compound & symmetry & functional & average volume per atom [Å³ per atom] \\
\hline
Zr$_{4}$CNS$_{2}$ & #164 & r2SCAN & 15.2 \\
Li4PaHf3S8 & R-3m & r2SCAN & 18.0 \\
ScCu$_{6}$Zn$_{6}$ intermetallic & #71 & r2SCAN & 13.5 \\
Ba$_{2}$Mg$_{16}$Al intermetallic & #160 & r2SCAN & 26.1 \\
lanthanum zirconium oxide La$_{6}$ZrO$_{12}$ & #148 & r2SCAN & 16.4 \\
C16H13NO7Zn & P-1 & r²SCAN+rVV10 & 9.2 \\
AcPa₂O₆ & No. 164 & r2SCAN & 14.6 \\
Li$_{2}$NiP$_{2}$S$_{6}$ & #149 & r2SCAN & 18.8 \\
Mg$_{2}$Ga$_{2}$SeS$_{4}$ & #164 & r²SCAN+rVV10 & 20.6 \\
Hf$_{3}$Fe$_{4}$Al intermetallic & #123 & r2SCAN & 15.0 \\
Ca$_{6}$Pd$_{5}$Au intermetallic & #71 & r2SCAN & 21.8 \\
potassium rhenium oxide K$_{4}$ReO$_{5}$ & #79 & r2SCAN & 17.6 \\